Within DFT (r2SCAN), Li2GeO3 (lithium metagermanate) [Cc] is found to have a hydrostatic piezoelectric coefficient of 3.5 pC/N, a largest piezoelectric shear coefficient of 22.0 pC/N and a largest coupling of a shear thickness vibration of 15.7 %.

Li2CdGeO4 [I-42m] was studied in DFT (r2SCAN), where its hydrostatic piezoelectric coefficient equals 0.0 pC/N, its largest piezoelectric shear coefficient equals 18.3 pC/N and its largest coupling of a shear thickness vibration equals 14.3 %.